Computed values

4H-SiC (P63mc), S on C's site next to interstitial N, 4H polytype, charge +1, on the C site with 4 Si at 1.88 to 1.90 Å, atom: S with 4 Si at 2.14 to 2.19 Å and 1 N at 2.64 Å, part of the defect by HSE06 ΔSCF on r2SCAN geometries (remark: such values missed their lab check, which had only other elements) → core-level S 2p binding-energy shift (relative to S on C's site at charge +2) -0.63 eV